Computed values

According to LDA, the point defect Sn<sub>Ga</sub> (site 2 of 8) in Ga<sub>8</sub>Se<sub>5</sub>S<sub>3</sub> in P3m1, #156 (1 of 24 replaced) (remark: doubtful) has a total spin moment per cell of 0.001 μ_B and a max. atomic spin moment m<sub>s</sub> of 0.000 μ_B. At the PBEsol level, In<sub>5</sub>PAs<sub>4</sub> in I4/mmm, #139 shows a bulk elastic modulus of 74 GPa. According to PBEsol, MoPt5Cu4 in P4/mmm has a bulk elastic modulus of 236 GPa. At the HSE06 level, MgSnPb<sub>3</sub>Se<sub>5</sub> in Cm, #8 shows an enthalpy of formation of -0.70 eV atom⁻¹. At the HSE06 level, SrSn<sub>2</sub>O<sub>3</sub> in Cmcm, #63 shows a V/N of 18.9 Å³ per atom. At the r2SCAN level, a neutral Ni vacancy (next to 8 Mn and 4 Ni) in Mn5PtNi6 in Pmmm (24-atom cell, from the pure elements) (remark: doubtful: it relaxed to a cell whose proportions differ from the given one's by over 8%) shows a formation energy of 1.84 eV. At the SevenNet-l3i5 (machine-learned potential) level, the point defect Ta<sub>Ti</sub> in cubic Laves phase TiCr<sub>2</sub> (1 of 8 replaced) shows a substitution energy of 0.15 eV. According to MS0, the neutral point defect Nb<sub>Te</sub> in LiNbTe<sub>2</sub> in P6<sub>3</sub>/mmc, #194 (32-atom simulation cell) has a total spin moment per cell of 1 μ_B and a max. atomic spin moment m<sub>s</sub> of 0.437 μ_B.